Calculated properties

crystal, theory, remark, result
Fm-3m NbN(100) on P63/mmc CuScO2(10-10), r²SCAN+rVV10 with HSE06 band edges, this method failed a lab check: a barrier's change between two metals on one substrate, electron barrier height 1.58 eV; hole barrier height 2.08 eV
"hexagonal osmium(0001) on a cubic gold(111) substrate, coincidence cell 4", r²SCAN+rVV10, -, ideal work of separation (W_sep) 3.43 J m⁻²; shortest film–substrate distance 2.65 angstrom; contact potential across the interface 0.115 eV